Simulation summary

Compound & Symmetry & Method & Result \\
\hline
tetragonal NpRa2S6 & No. 137 & r²SCAN+rVV10 & local magnetic moment on Np 2.95 Bohr magnetons \\
monoclinic UBaRb2Se4 & No. 10 & r²SCAN+rVV10 & local magnetic moment on U 2.02 Bohr magnetons \\